Compound	Symmetry	Functional	Result
BaIr(PO$_4$)$_2$	C2/m, monoclinic	r²SCAN	gap slope with pressure 2.2 meV/GPa; calculated gap slope with log volume -0.14 eV; calculated least direct gap slope with log volume 0.28 eV; log moment slope with log volume -0.39; hydrostatic bulk modulus 63.8 GPa
intermetallic La$_3$IrGa	C2/m, monoclinic	r²SCAN	field gradient Vzz (Ga) 5.53 ×10²¹ V/m²; field gradient's asymmetry (Ga) 0.37; quadrupole coupling size (Ga) 22.9 MHz; highest NQR line (Ga) 11.7 MHz
magnesium copper silicide (MgCu$_6$Si$_2$)	P4/mmm, tetragonal	r²SCAN	interband ε2 (3 eV) 12; interband ε2 (5 eV) 6.1
AgBiGe$_2$O$_6$	C2/c, monoclinic	HSE06	calculated band gap 3.8 eV